{"formula": "Zr3W2Si3", "sg": "P63/mcm", "xc": "PBEsol", "lattice constant a [Å]": 7.672, "lattice constant c [Å]": 5.233, "density [g/cm³]": 9.034, "mean distance to the nearest neighbour [Å]": 2.664, "shortest distance from Si to its first shell of neighbours [Å]": 2.679, "longest distance from Si to its first shell of neighbours [Å]": 3.042}
{"formula": "MgZnAs2O7", "sg": "C2, No. 5", "case": "ordered C2 structure with 33% unlike-atom pairs", "xc": "PBEsol", "lattice constant a [Å]": 10.39, "lattice constant b [Å]": 8.625, "lattice constant c [Å]": 6.389, "β of the conventional cell [°]": 115.0}
{"formula": "Ge2STe", "sg": "Pm, No. 6", "xc": "PBE", "lattice constant a [Å]": 4.381, "lattice constant b [Å]": 4.004, "lattice constant c [Å]": 6.082, "density [g/cm³]": 4.770, "mean distance to the nearest neighbour [Å]": 2.558, "β of the conventional cell [°]": 95.67}
{"formula": "IrCoCu4Al6", "sg": "P2/m, No. 10", "case": "8 GPa", "xc": "PBEsol", "lattice constant a [Å]": 4.821, "lattice constant b [Å]": 4.629, "lattice constant c [Å]": 6.916, "density [g/cm³]": 7.181, "mean distance to the nearest neighbour [Å]": 2.445, "shortest distance from Cu to its first shell of neighbours [Å]": 2.307}
{"formula": "Cu3Ni", "sg": "I4/mmm, No. 139", "xc": "r2SCAN", "lattice constant a [Å]": 3.575, "lattice constant c [Å]": 6.991, "density [g/cm³]": 9.269, "mean distance to the nearest neighbour [Å]": 2.500, "shortest distance from Cu to its first shell of neighbours [Å]": 2.500, "longest distance from Cu to its first shell of neighbours [Å]": 2.528}
{"formula": "Sr2ZrSnO6", "sg": "P4/mbm, No. 127", "xc": "r2SCAN", "lattice constant a [Å]": 5.747, "lattice constant c [Å]": 8.260, "density [g/cm³]": 5.858, "mean distance to the nearest neighbour [Å]": 2.175, "shortest distance from Sn to another atom [Å]": 2.045}
{"formula": "W2TiReS8", "sg": "P3m1, No. 156", "case": "uniaxial [11-20] strain of -2%", "xc": "PBE+D3(BJ)", "lattice constant a [Å]": 3.196, "lattice constant c [Å]": 23.75, "density [g/cm³]": 6.875, "mean distance to the nearest neighbour [Å]": 2.395, "shortest distance from Ti to its first shell of neighbours [Å]": 2.382, "longest distance from Ti to its first shell of neighbours [Å]": 2.409}
{"formula": "AgInSn", "sg": "Cm, No. 8", "case": "(010) biaxial strain, ε = -1%", "xc": "PBE", "lattice constant a [Å]": 11.01, "lattice constant b [Å]": 4.302, "lattice constant c [Å]": 3.097, "density [g/cm³]": 8.002, "mean distance to the nearest neighbour [Å]": 3.091, "shortest distance from Ag to its first shell of neighbours [Å]": 3.087}
{"formula": "rocksalt copper(II) oxide", "xc": "rev-vdW-DF2", "lattice constant a [Å]": 4.215, "density [g/cm³]": 7.054, "mean distance to the nearest neighbour [Å]": 2.108, "shortest distance from Cu to another atom [Å]": 2.108, "experiment": "CuO (tenorite, C2/c): density 6.515 g/cm³ (from X-ray cell)"}
{"formula": "BiSbSe2Te", "sg": "C2/m, No. 12", "case": "uniaxial [001] strain of -2%", "xc": "PBE+D3(BJ)", "lattice constant a [Å]": 19.54, "lattice constant b [Å]": 4.193, "lattice constant c [Å]": 7.090, "density [g/cm³]": 7.111, "mean distance to the nearest neighbour [Å]": 2.880, "shortest distance from Te to its first shell of neighbours [Å]": 3.160}
{"formula": "Ag2S", "sg": "Cmcm", "case": "+1.5% uniaxial strain along [100]", "xc": "PBEsol", "lattice constant a [Å]": 4.721, "lattice constant b [Å]": 6.845, "lattice constant c [Å]": 7.131, "density [g/cm³]": 7.142, "mean distance to the nearest neighbour [Å]": 2.424, "shortest distance from Ag to its first shell of neighbours [Å]": 2.393, "experiment": "unstrained Ag2S (acanthite, P21/c): density 7.2 g/cm³ (printed as specific gravity)"}
{"formula": "PtCuAl", "sg": "F-43m, No. 216", "xc": "PBE", "lattice constant a [Å]": 5.868, "density [g/cm³]": 9.387, "mean distance to the nearest neighbour [Å]": 2.541}
{"formula": "Hg4SeTe3", "sg": "P-43m, No. 215", "case": "uniaxial [111] strain of -1.2%", "xc": "PBE", "lattice constant a [Å]": 6.552, "density [g/cm³]": 7.465, "mean distance to the nearest neighbour [Å]": 2.792, "shortest distance from Se to its first shell of neighbours [Å]": 2.750, "longest distance from Se to its first shell of neighbours [Å]": 2.765, "mean transverse strain [%]": 0.363}
{"formula": "rocksalt lithium chloride", "sg": "Fm-3m, No. 225", "case": "6 GPa", "xc": "r2SCAN", "lattice constant a [Å]": 4.883, "density [g/cm³]": 2.418, "mean distance to the nearest neighbour [Å]": 2.442, "shortest distance from Li to its first shell of neighbours [Å]": 2.442, "longest distance from Li to its first shell of neighbours [Å]": 2.442, "change in volume [%]": -11.77, "experiment": "LiCl (rock salt, Fm-3m) at ambient pressure: a = 5.132 Å (X-ray diffraction), density 2.068 g/cm³ (295 K, X-ray density)"}
{"formula": "silver aluminium telluride", "sg": "R-3m, No. 166", "xc": "PBE", "lattice constant a [Å]": 4.090, "lattice constant c [Å]": 20.76, "density [g/cm³]": 6.461, "mean distance to the nearest neighbour [Å]": 2.889}
{"formula": "MnCoPdNi", "sg": "Pmmm, No. 47", "case": "(001) biaxial strain, ε = +0.5%", "xc": "PBEsol", "lattice constant a [Å]": 3.619, "lattice constant b [Å]": 3.634, "lattice constant c [Å]": 3.658, "density [g/cm³]": 9.629, "mean distance to the nearest neighbour [Å]": 2.565, "shortest distance from Co to its first shell of neighbours [Å]": 2.565}